- amorphous SiO2 of ordinary density, built by bond switching, one H2O molecule, at one cell's bottleneck, in a ring of 7 Si and 7 O atoms, centred 2.33 Å from the nearest atom of the undisturbed glass, closest contact H to O 1.80 Å: transition-state theory on r²SCAN+rVV10 (remark: not checked against measurements; the glass is a bond-switching model; may hold only below about 10^4 Pa; uncertain by an order of magnitude or more; a real film may be far more permeable) log10 of the permeability in mol/(m s Pa) (that cell's, dilute gas, 25 °C) -21.0
- amorphous organosilicate dielectric (SiCOH) containing one -CH3 group per silicon atom (simulated as Si22C22O33H66), one Ar atom: transition-state theory on PBE0-D3(BJ) on r²SCAN+rVV10 geometries (remark: not checked against measurements; the glass is a bond-switching model; uncertain by an order of magnitude or more; a real film may be far more permeable; in some cells the top is approximate, as no saddle converged, or the gas only turns or shifts at the saddle, or one of the path's saddles is unconfirmed, so the barrier may be too low) log10 of the permeability in mol/(m s Pa) (dilute gas, 25 °C, median over 5 cells) -19.3, log10 of the permeability in mol/(m s Pa) (dilute gas, 200 °C, median over 5 cells) -17.2, log10 of the permeability in mol/(m s Pa) (dilute gas, 400 °C, median over 5 cells) -16.1
- amorphous SiN:H network in which H makes up 20% of the atoms (Si44N62H26 cell), one NH3 molecule, at one cell's bottleneck, in a ring of 9 Si and 9 N atoms, centred 1.7 Å from the nearest atom of the undisturbed glass, closest contact N to H 1.66 Å: transition-state theory on r²SCAN+rVV10 (remark: not checked against measurements; the glass is a bond-switching model; may hold only below about 10^0 Pa; for the intact gas, which may also react with the glass; uncertain by an order of magnitude or more; a real film may be far more permeable) log10 of the permeability in mol/(m s Pa) (that cell's, dilute gas, 25 °C) -33.6
- non-crystalline Al3O3N, one He atom, at one cell's bottleneck, in a ring of 4 Al, 1 N and 3 O atoms, centred 0.97 Å from the nearest atom of the undisturbed glass, closest contact He to O 1.87 Å: transition-state theory on r²SCAN+rVV10 (remark: not checked against measurements; a learned potential made the glass; bonds of the glass change; uncertain by an order of magnitude or more; a real film may be far more permeable) log10 of the permeability in mol/(m s Pa) (that cell's, dilute gas, 25 °C) -51.4, log10 of the permeability in mol/(m s Pa) (that cell's, dilute gas, 200 °C) -37.3, log10 of the permeability in mol/(m s Pa) (that cell's, dilute gas, 400 °C) -30.2